## CsAu2F3 (space group Immm), at the lattice parameters of CsAg2F3
r2SCAN results
mean distance to the nearest neighbour: 2.439 Å
mean distance from the Au site to its 5 nearest neighbours: 2.433 Å

## Sr3PBr3 (space group Pm-3m), at the lattice parameters of Ca3PBr3
r2SCAN results
mean distance to the nearest neighbour: 2.933 Å
mean distance from the Sr site to its 6 nearest neighbours: 2.933 Å

## PbSnSSe (space group R3m), (0001) in-plane biaxial strain of +2.4%, no out-of-plane cell relaxation
r2SCAN results
remark: doubtful: the cells may differ in a second way, such as a distortion that only some of them made, so their differences needn't come from the stated change
mean distance to the nearest neighbour: 2.927 Å
shortest distance from Se to its first shell of neighbours: 2.941 Å
longest distance from Se to its first shell of neighbours: 3.192 Å

## VFe2Cu (space group I-4m2), at the lattice parameters of VCuPd2
r2SCAN results
remark: doubtful
mean distance to the nearest neighbour: 2.622 Å
mean distance from the Fe site to its 12 nearest neighbours: 2.692 Å

## BaAgAuF6 (space group C2), +6.75% shear strain between [001] and [010]
r2SCAN results
mean distance to the nearest neighbour: 2.092 Å
shortest distance from Ag to its first shell of neighbours: 2.144 Å
longest distance from Ag to its first shell of neighbours: 2.409 Å

## wurtzite ZnS (space group P63mc), +6.75% shear strain between [1-100] and [0001]
HSE06 results
mean distance to the nearest neighbour: 2.340 Å
shortest distance from S to its first shell of neighbours: 2.339 Å
longest distance from S to its first shell of neighbours: 2.365 Å

## W2TiSe4Te2 (space group P3m1), at the lattice parameters of W2CrSe4Te2
r2SCAN+rVV10 results
mean distance to the nearest neighbour: 2.602 Å
mean distance from the Ti site to its 6 nearest neighbours: 2.730 Å

## Sc2YAlN4 (space group P4mm), at the lattice parameters of Sc2InAlN4
HSE06 results
mean distance to the nearest neighbour: 2.093 Å
mean distance from the Y site to its 6 nearest neighbours: 2.255 Å

## rhombohedral Bi, (11-20) in-plane biaxial strain of +1.6%, no out-of-plane cell relaxation
r2SCAN results
mean distance to the nearest neighbour: 3.082 Å
shortest distance from Bi to its first shell of neighbours: 3.082 Å
longest distance from Bi to its first shell of neighbours: 3.727 Å

## face-centered cubic Pd, (111) in-plane biaxial strain of +1.5%, no out-of-plane cell relaxation
r2SCAN results
mean distance to the nearest neighbour: 2.778 Å
shortest distance from Pd to its first shell of neighbours: 2.778 Å
longest distance from Pd to its first shell of neighbours: 2.805 Å

## Cd2Zn3Se3TeS (space group Cm), on the lattice of Mg2Zn3Se3TeS
HSE06 results
mean distance to the nearest neighbour: 2.460 Å
mean distance from the Cd site to its 4 nearest neighbours: 2.643 Å

## MgZnCd2Te4 (space group Cm), (010) in-plane biaxial strain of +3%, no out-of-plane cell relaxation
r2SCAN results
mean distance to the nearest neighbour: 2.792 Å
shortest distance from Cd to its first shell of neighbours: 2.862 Å
longest distance from Cd to its first shell of neighbours: 2.929 Å